Simulation summary

crystal  symmetry  case  method  remark  result  measured
Zn3O2Te  Imm2  -  MACE-MPA-0 (machine-learned potential)  -  mean atomic volume 16 Å3/atom  -
ordered GeS0.5Se0.25Te0.25  Pm  +2% biaxial strain in the (001) plane, other dimensions held  PBE  -  effective mass of electrons 0.25 mₑ  -
BAlAsSb  R3m  -  LDA  -  bulk modulus K 67 GPa  -
zincblende AlP  -  -0.8% biaxial strain in the (110) plane  PBE  -  D_calc 2.332 g/cm^3; mean distance to the closest neighbouring atom 2.371 angstrom; minimum distance from Al to its nearest neighbors 2.371 angstrom; maximum distance from Al to its first-shell neighbors 2.380 angstrom; out-of-plane strain normal to (110) 0.504 %  unstrained AlP (cubic, F-43m): density = 2.4 g/cm³ (300 K)
Cd2CaAs2  P-3m1  +3% biaxial strain in the (0001) plane, other dimensions held  PBE  without LO-TO splitting  top zone-centre optical mode 165 cm-1  -
ZnSiO3  Pnma  -  PBEsol  -  vL (polycrystal) 9.025 km s⁻¹; vt (polycrystal) 5.103 km s⁻¹; elastic-constant Debye temperature TD 833.8 K  -
ordered PbHf0.5Zr0.5O3  R3m  +2.4% biaxial strain in the (11-20) plane  PBE  -  theoretical direct gap Eg,dir 3.064 eV  -
GaInO3  R-3c  -  r2SCAN  -  theoretical direct gap Eg,dir 1.856 eV  GaInO3 (β-Ga2O3 type, C2/m): band gap = 3.3 eV (approximate)